Simulation summary

Within r2SCAN+rVV10, Cl substituting for Te (site 2 of 2) in Cd4STe3 (Pmm2) (1 in 12) is found to have a substitution energy of 0.21 eV. Within r2SCAN+rVV10, Pb at the Ti position (PbTi) (site 1 of 7) in monoclinic Ti7WC6N2 (Pm) (1 of 14 replaced) is found to have a substitution energy of 9.40 eV. Mn at the In position (MnIn) in β-W-type Nb3In (1 of 8 replaced) was studied in PET-OMat-S (machine-learned potential), where its substitution energy equals -0.05 eV. Fe at the Mo position (FeMo) (15-fold site) in orthorhombic Mo-Ni compound Mo4Ni3 (Cmmm) (1 of 16 replaced) was studied in DFT-LDA (remark: doubtful: it includes the strain energy of another functional's geometry), where its substitution energy equals 0.56 eV. Sr at the Ba position (SrBa) (5-fold site) in tetragonal Ba2YO3F (P4/nmm) (1 of 8 replaced) was studied in r2SCAN-L (remark: doubtful: it includes the strain energy of another functional's geometry), where its substitution energy equals 0.16 eV. Ge at the As position (GeAs) in hexagonal barium gold tin arsenide (Ba2Au2SnAs) (P-6m2) (1 of 4 replaced) was studied in r2SCAN+SOC (remark: doubtful: it includes the strain energy of another functional's geometry), where its substitution energy equals 1.05 eV. Within SevenNet-l3i5 (machine-learned potential), Pd at the Cr position (PdCr) in chromium aluminum carbide MAX phase (P63/mmc) (1 of 16 replaced) is found to have a substitution energy of 0.91 eV. Within r2SCAN meta-GGA, Ge at the Si position (GeSi) (5-fold site) in orthorhombic strontium gold zinc silicide (Sr2Au4ZnSi3) (C222) (1 of 9 replaced) is found to have a substitution energy of -0.04 eV. Mo substituting for In in YInO3 (P63cm) (1 in 6) was studied in DFT-LDA (remark: doubtful: it includes the strain energy of another functional's geometry), where its substitution energy equals 1.11 eV. W at the vanadium position (W_V) (site 1 of 3) in trigonal titanium tantalum vanadium carbide (TiTa2V3C3) (P3m1) (1 of 12 replaced) was studied in WC (remark: doubtful: it includes the strain energy of another functional's geometry), where its substitution energy equals 0.29 eV. O substituting for N (site 4 of 5) in Hf8CN5 (P1) (1 in 10) was studied in HSE06 hybrid DFT, where its substitution energy equals -1.36 eV. Zr substituting for Ca in CaWO4 (C2/c) (1 in 4) was studied in HSE06 hybrid DFT (remark: doubtful: it includes the strain energy of another functional's geometry), where its substitution energy equals 2.00 eV.